Computed values

Be2GeS4 (space group #121) by G0W0 with the Bethe-Salpeter equation (from r2SCAN) → lowest direct exciton energy (G0W0+BSE) 4.09 eV, calculated excitonic binding energy entering the optical bandgap 0.22 eV